DFT results

formula & system & functional & remark & minimum log10 ratio of the uptake rate on W(110) to that on Si$_{3}$N$_{4}$ at 150 °C & minimum log10 ratio of the uptake rate on W(110) to that on Si$_{3}$N$_{4}$ at 250 °C & minimum log10 ratio of the uptake rate on W(110) to that on Si$_{3}$N$_{4}$ at 350 °C & upper limit of log10 of the uptake rate on W(110) over that on Si$_{3}$N$_{4}$ at 150 °C & upper limit of log10 of the uptake rate on W(110) over that on Si$_{3}$N$_{4}$ at 250 °C & upper limit of log10 of the uptake rate on W(110) over that on Si$_{3}$N$_{4}$ at 350 °C \\
\hline
bare W(110) versus amorphous Si$_{3}$N$_{4}$ with 4.3 NH$_{2}$ and 4.3 NH per nm² & initial uptake of bis(cyclopentadienyl)dimethylhafnium after the inhibitor acetylacetone (enol) (100 Pa; a full layer wherever it stays), precursor partial pressure 10 Pa & transition-state theory on optB88-vdW//r²SCAN+rVV10 (no better than guessing on published processes) & r2SCAN+rVV10 missed its lab check on sticking probabilities; first steps on ideal surfaces, not a film's selectivity; one patch of a glass that a learned potential made; the limits are for a further step that takes 1 s or no time; the slab has a lower form; this approach missed its lab check on selectivity; uptake on W(110) is rough & 34.1 & 27.4 & 22.6 & 68.6 & 55.3 & 46.0 \\